Calculations on SnGeO3 (P-31m, No. 162) with DFT-r2SCAN yield a hole effective mass in the heaviest direction of 1.41 m0, a vertical energy spacing from the valence band edge to the next band below of 1.18 eV, a minimum interband spacing to the next-higher band over near-edge electron states of 0.68 eV and a minimum splitting between the top two valence bands near the VBM of 0.92 eV.

With r2SCAN+U, we obtain for Ni3MnO4 (I4/mmm, No. 139) a magnetic moment of 0.00 μB/atom.